transition-state theory on RPBE with r²SCAN+rVV10's prefactor run on Cu_1 on Al(110) (remark: the same calculation in r2SCAN+rVV10 missed its lab check on barriers; the adatom is metastable, as it's lower once it enters or rearranges the surface) finished: jump rate per path in the next-easiest direction after the easiest at 25 °C = 1.4e-05 s⁻¹, jump rate per path in the next-easiest direction after the easiest at 100 °C = 0.045 s⁻¹, jump rate per path in the next-easiest direction after the easiest at 250 °C = 460 s⁻¹, jump rate per path in the next-easiest direction after the easiest at 400 °C = 77000 s⁻¹
r²SCAN+rVV10 run on wurtzite Al0.67Sc0.33N with Zn on 2.08% of the cation sites and Ti on 2.08% of the cation sites, stress-free, one quasi-random Al30Sc16TiZnN48 cell (remark: the same calculation in HSE06 missed its lab check) finished: calculated electronic band gap (counting any defect levels) = 3.05 eV
CCSD(T)-corrected RPA+rSE//r²SCAN+rVV10 run on SiMe3(NMe2) adsorbed on Si(111), with one H on each top Si atom, undissociated, 0.87 molecules/nm² (remark: not checked against measurements) finished: Ead (negative values indicate attraction to the surface) = -0.36 eV
rev-vdW-DF2 run on acac adsorbed on Si-terminated NiSi2(111), acac: acetylacetonate (remark: this method missed its lab check) finished: formation energy E_f with respect to gaseous CH₄, H₂O and H₂ = 4.03 eV
one-shot HSE06 on r²SCAN+rVV10 orbitals and geometries run on a free-standing (001) film of 6 cation layers cut from polar orthorhombic (Pca21) ZrO2, polar axis c, with 2 × (O added as a peroxide) on each face per 27 Å² cell, faces named by its polarization as cut (remark: not checked against measurements; the film left that phase as it relaxed, and what it became depends on the search) finished: surface excess energy per unit area relative to the parent crystal and gaseous O₂ at 0 K, averaged over both sides = 1.792 J/m², E_form from bulk monoclinic P21/c and free molecular O₂ at 0 K = 559.8 meV per cation
HSE06 ΔSCF on r²SCAN+rVV10 geometries run on fluorinated bixbyite Y₂O₃(111) at a coverage of 9.3 F atoms nm⁻², surface Y atom (bonded to 3 O and 3 F; 1.0 Å below the surface's top heavy atom; one of 2 alike) (remark: its lab check passed, but had no case like this; one of several forms of this termination; less sure for a transition metal in a compound) finished: Y 3d5/2 core-level shift with respect to the substrate line = 1.73 eV
HISS run on threefold-coordinated Si atom bonded to two Si and one O, close to the interface of ZrO₂/SiO₂ on Si(001), 0.5 Å inside the Si from interface 4, where its bottom (001) surface meets SiO₂ (remark: one site in one model; the same calculation in HSE06 failed its lab check) finished: E(+1/0) − EV, with EV of Si = 0.37 eV
PBEsol run on rutile TiO2 with 1 Mg for Ti and 1 O vacancy in 16 formula units, lowest arrangement found, stress-free, space group Cm, the ideal rutile cell's axes a ≤ b, single domain at 0 K and fixed strain (remark: the same calculation in r2SCAN+rVV10 missed its lab check; the cell is polar, so this may be a frozen ferroelectric's response; undoped rutile TiO2 comes out much too soft) finished: smallest principal component of the static permittivity tensor = 134, intermediate principal static dielectric constant = 167, highest principal value of the static permittivity tensor = 277
HSE06 on r²SCAN geometries run on amorphous InGaZnO4, Ga atom (bonded to 4 O; 3.75 Å from the defect) at an O vacancy holding one H (charge -1; as H on metal; the missing O was bonded to 2 Ga and 1 Zn; nearest metals Ga at 1.6 Å, Zn at 1.6 Å, Ga at 1.9 Å, Zn at 3.6 Å and Ga at 3.8 Å) (remark: such values missed their lab check; a learned potential made the glass; metals trap two of the electrons, and in HSE06 such forms are almost never as stable as charge +1; includes a lasting rearrangement of the glass) finished: ⁷¹Ga NMR quadrupolar coupling parameter C_Q = 12.0 MHz
r²SCAN+rVV10//rev-vdW-DF2 run on MoO(NH₃)Cl adsorbate on the mixed molybdenum/nitrogen termination of beta-Mo₂N(001) (remark: the same calculation in rev-vdW-DF2 missed its lab check) finished: formation energy (reference states: Mo(s), HCl(g), NH₃(g), H₂O(g), H₂(g)) = -3.87 eV
r²SCAN + spin-orbit coupling + Boltzmann transport with a constant relaxation time run on Pt₂Si₃ (space group No. 194), crystal structure from r2SCAN (remark: the same calculation in r2SCAN missed its lab check on Hall coefficients for a constant mean free path) finished: low-field Hall coefficient R0 for H ∥ a at T = 295 K = 3.83 ×10⁻¹⁰ m³/C, low-field ordinary Hall coeff. (295 K, B ∥ c, n-type negative) = 1.05 ×10⁻¹⁰ m³/C, 295 K ordinary Hall coeff. (low field, avg. over directions, − for electrons, + for holes) = 2.90 ×10⁻¹⁰ m³/C
r²SCAN+rVV10 run on (Be + F)-doped rutile TiO₂ (8-f.u. cell, 1 Ti replaced with Be, 2 O replaced with F), most stable ordering identified (Cm), optimized at zero stress, undistorted rutile axes labeled so that a ≤ b (remark: not checked against measurements) finished: a-axis lattice constant = 4.585 Å, b-axis length = 4.628 Å, length of lattice vector c = 2.928 Å, formula-unit volume = 31.07 Å3, maximum absolute deviation of the lattice angles α, β, γ from 90° = 0.6 degrees
PBEsol run on ferroelectric orthorhombic hafnium oxide, In hopping between interstitial positions, path: the lowest for long-range travel along one line, charge +3 (remark: depends on the cell's size; not checked against measurements) finished: lowest eigenvalue of the saddle-point elastic dipole tensor relative to the orientation-averaged ground state (positive for lattice expansion) = -13.3 eV, ΔP2 (ΔP1 ≤ ΔP2 ≤ ΔP3), principal values of the saddle-point elastic dipole minus the orientation-averaged ground-state dipole, positive = expansive = 0.9 eV, ΔP_max, largest principal elastic dipole of the transition state after subtracting the orientation-averaged ground-state dipole (positive for dilatation of the crystal) = 20.8 eV
scalar-relativistic r²SCAN run on isolated system of one neutral chromium atom and one neutral gold atom, lowest-lying electronic state obtained finished: energy of the HOMO with the atoms 0.7 Å apart = -4.15 eV, energy of the HOMO with the atoms 0.8 Å apart = -3.42 eV, energy of the HOMO with the atoms 0.9 Å apart = -3.36 eV, energy of the HOMO with the atoms 1 Å apart = -3.68 eV, energy of the HOMO with the atoms 1.1 Å apart = -4.14 eV, energy of the HOMO with the atoms 1.2 Å apart = -4.00 eV
HSE06 run on amorphous In-Ga-O with In:Ga = 1:5, O vacancy holding one H (charge 0; as H on metal; the missing O was bonded to 1 In and 2 Ga; nearest metals In at 1.9 Å, Ga at 2.0 Å, Ga at 2.3 Å, Ga at 3.2 Å and Ga at 3.6 Å) (remark: not checked against measurements; a learned potential made the glass) finished: energy measured from the midpoint of the two neighbouring charge states' energies (never thermodynamically stable if positive) = 1.24 eV
RPBE run on diffusion of the Al self-interstitial along the metastable form of the coincidence interface of Al-terminated θ-CuAl2(001) with Ta-terminated WC-type TaN(0001), 3:15 coincidence cell, rotation angle 15°, TaN strained by 0.1% and -3.7% (remark: the same calculation in r2SCAN missed its lab check; an idealized interface; the defect's lowest form includes an antisite, and might come apart; the clean interface may be only metastable) finished: energy barrier to migration along [010] = 0.98 eV, energy barrier to migration along [-100] = 0.98 eV, lowest-direction migration energy relative to bulk = 0.26 eV, migration barrier in the easiest direction minus the bulk's, plus the segregation energy = -1.31 eV